interstitial O near the a-HfO2/a-InGa3Zn2O8 interface (0.3 Å into the amorphous InGa3Zn2O8 from interface 1, bonded to 1 O + 2 Zn at charge +1, bonded to 2 Hf + 2 Zn at charge -2) was studied in TASK (remark: one site in one model; includes a wider rearrangement of the stack; the same calculation in HSE06 missed its lab check), where its transition level above valence band of amorphous InGa3Zn2O8 (0/-2) equals 1.17 eV.